First-principles data

aqueous cleavage of the Si-O bond of Si(OH)F2-OH by HF2⁻ with NH4⁺, associative reaction path, 1 M etchant as a preformed complex, 3 added explicit waters
functional: ωB97M-V/C-PCM//B3LYP-D4
remark: this method missed its lab check; in ωB97M-V/SMD it lies below a neighboring minimum, so is no barrier from that side
Gibbs energy of the second transition state relative to the separated reactants (H transfer, 25 °C): 10.4 kJ/mol

Si-H bond oxidation by HO2⁻ in water (Si cluster model SiH(SiH3)2-H), additional explicit waters: none, etchant: 1 mol/L, oxidation mechanism: stepwise
functional: ωB97M-V/C-PCM//B3LYP-D4
remark: this method missed its lab check; probably too high, as this functional overestimates saddles with a long O-O bond; with so few waters the separated reactants lie too high, so the etchant seems too reactive
Gibbs energy of the second transition state relative to the separated reactants (H-O forms, Si-H breaks and O-O breaks, 25 °C): 30.8 kJ/mol

the aqueous cleavage of the Si-N bond of SiF3-NHSiF3 (a cluster model of silicon nitride) by water, 3 further explicit waters, in pure water, associative path
functional: ωB97M-V/SMD//B3LYP-D4
remark: this method missed its lab check; in ωB97M-V/SMD it lies below a neighboring minimum, so is no barrier from that side
Gibbs energy of the second transition state relative to the separated reactants (H transfer, 25 °C): -18.9 kJ/mol

wet-etch step in which aqueous OH⁻ and N(CH3)4⁺ together break the Ge-Si bond of the SiGe model Ge(SiH3)2(OH)-SiH3, associative reaction path, 1 M etchant as a preformed complex, 3 added explicit waters
functional: ωB97M-V/C-PCM//B3LYP-D4
remark: this method missed its lab check; no saddle was found, so a constrained structure stands in for it
Gibbs energy of the second transition state relative to the separated reactants (Ge-Si breaks, 25 °C): 72.5 kJ/mol

ring opening of SiH2(SiH2)5 at the SiH2-SiH2 Si-Si bond by aqueous F⁻, a cluster model of amorphous silicon, 3 extra explicit H2O, [etchant] = 1 M, associative pathway
functional: ωB97M-V/SMD//B3LYP-D4
remark: this method missed its lab check; no saddle was found, so a constrained structure stands in for it
Gibbs energy of the second transition state relative to the separated reactants (Si-Si breaks, 25 °C): 86.4 kJ/mol
Gibbs energy of the third transition state relative to the separated reactants (Si-O forms, 25 °C): 84.9 kJ/mol

HF2⁻ attack on a Ge(OH)3-OGe(OH)3 cluster representing GeO2 with Ge–O bond rupture in aqueous medium, associative path, 1 extra explicit water, 1 M etchant
functional: r2SCAN-D4/SMD//B3LYP-D4
remark: this method missed its lab check; in ωB97M-V/SMD it lies below a neighboring minimum, so is no barrier from that side; with so few waters the separated reactants lie too high, so the etchant seems too reactive
Gibbs energy of the second transition state relative to the separated reactants (H transfer, 25 °C): -9.2 kJ/mol

cleavage of the Si–Si bond in the Si cluster model Si(OH)3-SiH(SiH3)2 by aqueous OH⁻, 3 extra explicit H2O, [etchant] = 1 M, associative pathway
functional: LC-ωPBE-D3(BJ)/SMD//B3LYP-D4
remark: this method missed its lab check; in ωB97M-V/SMD it lies below a neighboring minimum, so is no barrier from that side
Gibbs energy of the second transition state relative to the separated reactants (Si-Si breaks, 25 °C): 25.9 kJ/mol

the aqueous cleavage of the Ge-Ge bond of Ge(OGeH3)(GeH3)2-GeH3 (a cluster model of germanium under its native oxide) by HF, 3 further explicit waters, etchant at 1 mol/L, direct path with no adduct
functional: ωB97M-V/SMD//B3LYP-D4
remark: this method missed its lab check; in ωB97M-V/SMD it lies below a neighboring minimum, so is no barrier from that side
Gibbs energy of the second transition state relative to the separated reactants (H transfer, 25 °C): 121.4 kJ/mol

aqueous cleavage of the Si-Si bond of SiH3-SiH3 (a cluster model of silicon) by F⁻, no additional explicit waters, 1 M etchant, associative pathway
functional: r2SCAN-D4/SMD//B3LYP-D4
remark: this method missed its lab check; no saddle was found, so a constrained structure stands in for it; in ωB97M-V/SMD it lies below a neighboring minimum, so is no barrier from that side; with so few waters the separated reactants lie too high, so the etchant seems too reactive
Gibbs energy of the second transition state relative to the separated reactants (Si-Si breaks, 25 °C): 9.8 kJ/mol

aqueous-phase reaction Ti(OH)3-OTi(OH)3 + H2C2O4 breaking the Ti-O bond (cluster model of TiO2), 1 M etchant, 3 more waters treated explicitly, bond from the metal to the incoming group forms first
functional: r2SCAN-D4/SMD//B3LYP-D4
remark: this method missed its lab check; no saddle was found, so a constrained structure stands in for it; includes the metal's uptake of water; the metal may hold too few waters; forms with a further bridge, which can be much lower, were left out
Gibbs energy of the second transition state relative to the separated reactants (Ti-O forms, 25 °C): -4.3 kJ/mol

Si(NHSiH3)2(NH2)-NH2 + N(CH3)4⁺/OH⁻ reaction in water (Si–N cleavage, silicon nitride cluster model), associative reaction path, 1 M etchant as a preformed complex, 3 added explicit waters
functional: LC-ωPBE-D3(BJ)/SMD//B3LYP-D4
remark: this method missed its lab check; in ωB97M-V/SMD it lies below a neighboring minimum, so is no barrier from that side
Gibbs energy of the second transition state relative to the separated reactants (H transfer, 25 °C): 24.3 kJ/mol

Si-N cleavage by aqueous HF/HCl in a Si(CH3)(OH)2-NHSiH3 cluster representing SiCN, associative reaction path, 1 M etchant as a preformed complex, 3 added explicit waters
functional: r2SCAN-D4/SMD//B3LYP-D4
remark: this method missed its lab check; in ωB97M-V/SMD it lies below a neighboring minimum, so is no barrier from that side
Gibbs energy of the second transition state relative to the separated reactants (Si-N breaks, 25 °C): -9.7 kJ/mol

the aqueous cleavage of the Si-Ge bond of SiH2F-GeH3 (a cluster model of SiGe) by F⁻, 3 further explicit waters, etchant at 1 mol/L, associative path
functional: DLPNO-CCSD(T)/CBS//B3LYP-D4 plus ωB97M-V/SMD solvation
remark: this method missed its lab check
Gibbs energy of the second transition state relative to the separated reactants (Si-Ge breaks, 25 °C): 34.9 kJ/mol
Gibbs energy of the second intermediate relative to the separated reactants (with the bond broken and a new group on the center, 25 °C): 31.1 kJ/mol

the aqueous cleavage of the Si-N bond of SiF3-NHCH3 (a cluster model of SiCN) by HF, 3 further explicit waters, etchant at 1 mol/L, associative path
functional: DLPNO-CCSD(T)/CBS//B3LYP-D4 plus ωB97M-V/SMD solvation
remark: this method missed its lab check; in ωB97M-V/SMD it lies below a neighboring minimum, so is no barrier from that side
Gibbs energy of the second transition state relative to the separated reactants (2 H transfers, 25 °C): 5.0 kJ/mol

the aqueous cleavage of the Si-N bond of SiF2-NH in the ring SiF2NH(SiH2NH) (a cluster model of silicon nitride) by HF, 3 further explicit waters, etchant at 1 mol/L, associative path
functional: ωB97M-V/C-PCM//B3LYP-D4
remark: this method missed its lab check; in ωB97M-V/SMD it lies below a neighboring minimum, so is no barrier from that side
Gibbs energy of the second transition state relative to the separated reactants (2 H transfers, 25 °C): 26.0 kJ/mol
Gibbs energy of the third transition state relative to the separated reactants (Si-N breaks, 25 °C): -74.6 kJ/mol

HF2⁻-mediated Si–N bond breaking in the Si(NH2)2F-NHSiH3 cluster model of silicon nitride in water, 6 extra explicit H2O, [etchant] = 1 M, associative pathway
functional: LC-ωPBE-D3(BJ)/SMD//B3LYP-D4
remark: this method missed its lab check
Gibbs energy of the second transition state relative to the separated reactants (Si-O forms, 25 °C): 17.1 kJ/mol
Gibbs energy of the second intermediate relative to the separated reactants (adduct, 25 °C): 8.1 kJ/mol
Gibbs energy of the third transition state relative to the separated reactants (2 H transfers, 25 °C): 8.8 kJ/mol

aqueous-phase Si–N bond breaking by H3PO4 in silicon nitride modeled by the Si(NHSiH3)(NH2)2-NH2 cluster, 3 extra explicit H2O, [etchant] = 1 M, associative pathway
functional: ωB97M-V/C-PCM//B3LYP-D4
remark: this method missed its lab check; in ωB97M-V/SMD it lies below a neighboring minimum, so is no barrier from that side
Gibbs energy of the second transition state relative to the separated reactants (2 H transfers, 25 °C): -14.7 kJ/mol

aqueous In–Sb oxidation reaction between H2O2 and the In(OH)2(H2O)–SbH2 molecular cluster model of InSb, 3 extra explicit H2O, [etchant] = 1 M, multistep oxidation pathway
functional: ωB97M-V/C-PCM//B3LYP-D4
remark: this method missed its lab check; probably too high, as this functional overestimates saddles with a long O-O bond; includes the metal's uptake of water; the metal may hold too few waters
Gibbs energy of the second transition state relative to the separated reactants (Sb-O forms, In-Sb breaks, O-O breaks and H transfer, 25 °C): 81.8 kJ/mol

aqueous cleavage of the Hf-N bond of Hf(NH2)3-NHHf(NH2)3 (a cluster model of a nitrogen-rich nitride of Hf) by H2O2 (keeping its O-O bond), 1 M etchant, 3 more waters treated explicitly, bond from the metal to the incoming group forms first
functional: ωB97M-V/C-PCM//B3LYP-D4
remark: this method missed its lab check; includes the metal's uptake of water; the metal may hold too few waters; forms with a further bridge, which can be much lower, were left out
Gibbs energy of the second transition state relative to the separated reactants (H transfer, 25 °C): -403.2 kJ/mol

aqueous-phase Si–Br bond breaking by F⁻ attack on a Si(SiH3)3–Br cluster representing silicon after halogen etching, 3 extra explicit H2O, [etchant] = 1 M, associative pathway
functional: DLPNO-CCSD(T)/CBS//B3LYP-D4 plus ωB97M-V/SMD solvation
remark: this method missed its lab check; no saddle was found, so a constrained structure stands in for it
Gibbs energy of the second transition state relative to the separated reactants (Si-Br breaks, 25 °C): -28.2 kJ/mol

Si-N bond breaking in silicon oxynitride (modeled by the cluster Si(OSiH3)3-NHSiH3) by H2O with assistance from NH3 in aqueous solution, 3 extra explicit H2O, [etchant] = 1 M, associative pathway
functional: PBE0-D3(BJ)/SMD//B3LYP-D4
remark: this method missed its lab check; in ωB97M-V/SMD it lies below a neighboring minimum, so is no barrier from that side
Gibbs energy of the second transition state relative to the separated reactants (H transfer, 25 °C): 49.9 kJ/mol

the aqueous cleavage of the Si-O bond of Si(OH)3-OAs(OH)2 (a cluster model of arsenic-doped oxide) by HF with HCl, 3 further explicit waters, etchant at 1 mol/L, its parts already together, associative path
functional: PBE0-D3(BJ)/SMD//B3LYP-D4
remark: this method missed its lab check; in ωB97M-V/SMD it lies below a neighboring minimum, so is no barrier from that side
Gibbs energy of the second transition state relative to the separated reactants (H transfer, 25 °C): 31.7 kJ/mol
Gibbs energy of the third transition state relative to the separated reactants (H transfer, 25 °C): 34.2 kJ/mol

the aqueous cleavage of the Sn-O bond of Sn(OH)-OSnOH (a cluster model of SnO) by HF with H3O⁺, 3 further explicit waters, etchant at 1 mol/L, its parts already together, a path on which the metal first binds the new group
functional: PBE0-D3(BJ)/SMD//B3LYP-D4
remark: this method missed its lab check; no saddle was found, so a constrained structure stands in for it; includes the metal's uptake of water; the metal may hold too few waters; forms with a further bridge, which can be much lower, were left out
Gibbs energy of the second transition state relative to the separated reactants (Sn-O breaks, 25 °C): -114.8 kJ/mol

Si–Si bond oxidation by H2O2 in the presence of NH3 in water (SiF3-SiH3 cluster model of Si), 3 additional explicit water molecules, 1 M preassociated etchant, stepwise oxidation
functional: DLPNO-CCSD(T)/CBS//B3LYP-D4 plus ωB97M-V/SMD solvation
remark: this method missed its lab check; in ωB97M-V/SMD it lies below a neighboring minimum, so is no barrier from that side
Gibbs energy of the second transition state relative to the separated reactants (H transfer, 25 °C): 40.9 kJ/mol